Computed values

Crystal, Symmetry, System, Method, Remark, Result
gaseous Si3H8, -, name: trisilane, ωB97X-D3(BJ), -, Hirshfeld atomic charge of central Si 0.12 e; charge from Hirshfeld population analysis on each terminal H bound to the central Si -0.06 e; Hirshfeld charge on each silyl ligand 0.00 e
amorphous HfO2 film surface with an areal OH density of 6.7/nm², -, "reaction BuSH → SBu* + H* (by S-H scission; BuSH = butanethiol), A = 1.19 nm² per cell", rev-vdW-DF2//r2SCAN+rVV10, not checked against measurements; one patch of a glass that a learned potential made; the product is barely a minimum, energy change of reaction from isolated reactants to adsorbed products -0.65 eV
Si(110) at 1 ML H coverage (one H on every top-layer Si), -, "reaction Si2H6 → SiH2(SiH3)* + H* (opening one of the surface's Si-Si bonds), A = 1.25 nm² per cell", optB88-vdW//r2SCAN+rVV10, r2SCAN+rVV10 missed its lab check on barriers, activation energy from the adsorbed state 2.56 eV; transition-state energy relative to the separated reactants 2.22 eV
the aqueous cleavage of the Si-O bond of Si(NH2)3-OSiH3 (a cluster model of silicon oxynitride) by HF, -, "3 further explicit waters, etchant at 1 mol/L, associative path", ωB97M-V/SMD//B3LYP-D4, this method missed its lab check, "G(INT3, adduct) − G(separated reactants) at 25 °C -64.3 kJ/mol; G(TS4) − G(separated reactants) for Si-O cleavage at 25 °C 2.8 kJ/mol; G(product complex) − G(separated reactants) at 25 °C -66.0 kJ/mol"
an isolated pair of neutral Sb and Tl atoms, -, "lowest electronic state found, spin-unrestricted", scalar-relativistic r2SCAN, -, expectation value of the total spin-squared operator S² at r = 0.9 Å 2.00; expectation value of the total spin-squared operator S² at r = 1 Å 0.00; expectation value of the total spin-squared operator S² at r = 1.1 Å 0.00; expectation value of the total spin-squared operator S² at r = 1.2 Å 0.00; expectation value of the total spin-squared operator S² at r = 1.3 Å 0.00; expectation value of the total spin-squared operator S² at r = 1.4 Å 0.00
clean InN(0001)-(2×2) surface with In adatoms, -, "reaction SiH4(g) → SiH3* + H* (dissociative adsorption; SiH3 goes to the In adatom and H to the In rest atom) at an adatom and the nearest rest atom (bare In and bare In), A = 1.30 nm² per surface cell", HSE06-D3(BJ)//r2SCAN+rVV10, not checked against measurements; other bonds change too, E_rxn (product vs. separated reactants) -0.93 eV
neutral Mo atom interacting with a neutral Ru atom in vacuum, -, "lowest electronic state found, head-on collision, vs. center-of-mass energy", scalar-relativistic PBE0, not checked against measurements, internuclear separation at closest approach for E = 1 eV 1.654 Å; internuclear separation at closest approach for E = 3 eV 1.600 Å; internuclear separation at closest approach for E = 10 eV 1.484 Å; internuclear separation at closest approach for E = 30 eV 1.326 Å; internuclear separation at closest approach for E = 100 eV 1.111 Å; internuclear separation at closest approach for E = 300 eV 0.903 Å
otherwise H-terminated Si(001)-(2×1) with a top layer of Ge, -, "reaction AsHC(CH3)3* → AsH2* + CH2C(CH3)2(g) (β-hydride elimination; the group's β H atom goes to the As atom that bore the alkyl) at the two atoms of one dimer (Ge-AsHC(CH3)3 and Ge-H), A = 2.36 nm² per surface cell", ωB97M-V//r2SCAN+rVV10 with a CCSD(T) cluster correction, not checked against measurements, reaction energy ΔE_r to the isolated products 1.19 eV; pre-desorption reaction energy (to adsorbed products) 0.96 eV; energy of desorption of the gaseous product 0.23 eV
4H-SiC, P63mc, "B on C's site next to N on C's site, 4H polytype, charge +1, spin 1/2, on the hexagonal site of C and the quasi-cubic site of C, about C1 symmetry, nucleus: N with 4 Si at 1.89 to 1.91 Å, part of the defect, 3.09 Å from the atom with the most spin", r2SCAN on HSE06 geometries, -, C_Q(¹⁴N) -0.31 MHz; ∫(ρ↑ − ρ↓) dV over the atom's Voronoi cell 0.004 electrons
gaseous Ru(chd), -, "name: (1,3-cyclohexadiene)ruthenium", PBE0-D3(BJ)//ωB97X-D3(BJ), not checked against measurements, ionisation energy (vertical) 6.15 eV; ionization energy (adiabatic) 6.04 eV; E(neutral) − E(anion) with both at the neutral equilibrium geometry 0.37 eV; electron affinity E(optimized neutral) − E(optimized anion) 0.41 eV; vertical detachment energy (VDE) of the anion 0.38 eV
clean GaN(10-10), -, "surface Ga atom (bonded to 3 N, and to N of the adsorbate; 0.1 Å below the adsorbate-free surface's top heavy atom) beside intact adsorbed aniline, adsorbed at an areal density of 1.01/nm²", r2SCAN ΔSCF on r2SCAN+rVV10 geometries, "its lab check passed, but had no case like this; its calibration, in a metal, may not carry over", "E_B(Ga 2p3/2) (adsorbate-free surface E_vac = 0, calibrated to one experimental line) 1121.89 eV"
bond scission of adsorbed SiF2(CH3)2 that gives SiF(CH3)2* and F* on ruthenium (0001), -, -, optB88-vdW//rev-vdW-DF2, not checked against measurements, reaction energy for separately adsorbed reactants and products 0.47 eV